Calculated properties

1. gaseous Fe(C6H6)(C4H6), name: (benzene)(butadiene)iron: r²SCAN-D4//ωB97X-D3(BJ) (remark: not checked against measurements; the double hybrid and the other functionals disagree) vertical ionization energy 6.44 eV, adiabatic ionization energy 5.97 eV
2. gaseous ReO2Cl3, name: trichlorodioxorhenium: CCSD(T)//ωB97X-D3(BJ) (remark: not checked against measurements) vertical ionization energy 10.96 eV, adiabatic ionization energy 10.45 eV, vertical electron affinity 3.35 eV, adiabatic electron affinity 3.84 eV, anion vertical detachment energy 4.09 eV
3. gaseous NbPhF4, name: tetrafluoro(phenyl)niobium: B2GP-PLYP-D3(BJ)//ωB97X-D3(BJ) (remark: not checked against measurements) vertical ionization energy 9.76 eV, adiabatic ionization energy 9.34 eV, vertical electron affinity 1.21 eV, adiabatic electron affinity 1.81 eV, anion vertical detachment energy 2.27 eV
4. gaseous ZrH(vinyl)3, name: hydridotrivinylzirconium: PBE0-D3(BJ)//ωB97X-D3(BJ) (remark: not checked against measurements) vertical ionization energy 8.78 eV, adiabatic ionization energy (the cation is rearranged) 5.63 eV, adiabatic electron affinity (the anion is rearranged) 0.52 eV, anion vertical detachment energy (the anion is rearranged) 0.89 eV
5. gaseous NbCl4(OtBu), name: (tert-butoxo)tetrachloroniobium: ωB97M-V//ωB97X-D3(BJ) (remark: not checked against measurements) vertical ionization energy 10.48 eV, vertical electron affinity 2.51 eV, adiabatic electron affinity 2.91 eV, anion vertical detachment energy 3.18 eV
6. gaseous Zr(NMe2)3(O2CH), name: tris(dimethylamido)(formato)zirconium: r²SCAN-D4//ωB97X-D3(BJ) (remark: not checked against measurements) vertical ionization energy 7.23 eV, adiabatic ionization energy 6.59 eV
7. gaseous V(NtBu)H3, name: (tert-butylimido)trihydridovanadium: PBE0-D3(BJ)//ωB97X-D3(BJ) (remark: not checked against measurements; the double hybrid and the other functionals disagree) vertical ionization energy 9.83 eV
8. gaseous MnCp(CO)(PH3), name: carbonyl(cyclopentadienyl)(phosphine)manganese: B2GP-PLYP-D3(BJ)//ωB97X-D3(BJ) (remark: not checked against measurements; a ground state's spin is unsure; spin-contaminated) vertical ionization energy 5.98 eV, adiabatic ionization energy 5.67 eV, vertical electron affinity 0.38 eV, adiabatic electron affinity 0.97 eV
9. gaseous Ti(MeCp)H3, name: trihydrido(methylcyclopentadienyl)titanium: CCSD(T)//ωB97X-D3(BJ) (remark: not checked against measurements) vertical ionization energy 9.47 eV, adiabatic ionization energy (the cation is rearranged) 7.89 eV, vertical electron affinity 0.62 eV, adiabatic electron affinity 1.02 eV, anion vertical detachment energy 1.29 eV
10. gaseous SbCl2(OiPr), name: dichloro(isopropoxo)antimony: PBE0-D3(BJ)//ωB97X-D3(BJ) (remark: not checked against measurements) vertical ionization energy 10.06 eV, adiabatic electron affinity 1.49 eV, anion vertical detachment energy 3.25 eV
11. gaseous Zr(NHtBu)(OMe)3, name: (tert-butylamido)trimethoxozirconium: B2GP-PLYP-D3(BJ)//ωB97X-D3(BJ) (remark: not checked against measurements) vertical ionization energy 7.98 eV, adiabatic ionization energy 7.34 eV
12. gaseous Nb(tBu)F4, name: (tert-butyl)tetrafluoroniobium: r²SCAN-D4//ωB97X-D3(BJ) (remark: not checked against measurements) vertical ionization energy 9.58 eV, vertical electron affinity 0.78 eV, adiabatic electron affinity 1.38 eV, anion vertical detachment energy 1.78 eV
13. gaseous AsCl2(NiPr2), name: dichloro(diisopropylamino)arsine: ωB97M-V//ωB97X-D3(BJ) (remark: not checked against measurements) vertical ionization energy 8.53 eV, adiabatic electron affinity 1.32 eV, anion vertical detachment energy 3.52 eV
14. gaseous Pt(OH)(dmap), name: (1-dimethylamino-2-propoxo)(hydroxo)platinum: B2GP-PLYP-D3(BJ)//ωB97X-D3(BJ) (remark: not checked against measurements) vertical ionization energy 7.59 eV, adiabatic ionization energy 7.13 eV, vertical electron affinity 0.22 eV, adiabatic electron affinity 1.01 eV
15. gaseous MgH(NEt2), name: (diethylamido)hydridomagnesium: B2GP-PLYP-D3(BJ)//ωB97X-D3(BJ) (remark: not checked against measurements) vertical ionization energy 7.38 eV, adiabatic ionization energy 7.11 eV